{"compound": "the reaction 3 MoO2I2(g) → Mo(s) + 2 MoOI3(g) + 2 O2(g)", "method": "rev-vdW-DF2", "remark": "this method missed its lab check, putting depositions too far uphill", "reaction energy (electronic) [eV]": 9.95, "ΔG_rxn (200 °C, each gas at 1 bar) [eV]": 9.08, "ΔG_rxn (300 °C, each gas at 1 bar) [eV]": 8.91, "ΔG_rxn (400 °C, each gas at 1 bar) [eV]": 8.74}